Simulation summary

Formula	Symmetry	System	Theory	Average distance from each atom to its closest neighbor [Å]	Shortest Ge–neighbor distance in the first coordination shell [Å]	Largest Ge–ligand distance in the first coordination shell [Å]
GeSi13	R3m	+3.6% biaxial strain in the (0001) plane, other dimensions held	GGA-PBEsol	2.384	2.430	2.439